[TASK] TaN (P-62m), Cr substituting for Ta (6-fold site), 16.7% Cr (remark: doubtful: the cells may differ in a second way, such as a distortion that only some of them made, so their differences needn't come from the stated change): near-Fermi-level density of states (DOS, window half-width ≈ 0.4 eV) = 0.291 states/eV per atom, spin polarization P close to the Fermi level = 61.05 %, total spin magnetic moment of the cell = 1.655 μ_B, largest local magnetic moment (spin contribution) = 2.736 μ_B